Calculated properties

ThCd3 (P6_3/mmc) by r2SCAN => D(E_F) with spin-orbit interaction 0.45 per eV per atom
Ta3W (Immm) by r2SCAN => D(E_F) with spin-orbit interaction 0.89 per eV per atom, SOC-corrected cohesive energy 7.60 eV atom⁻¹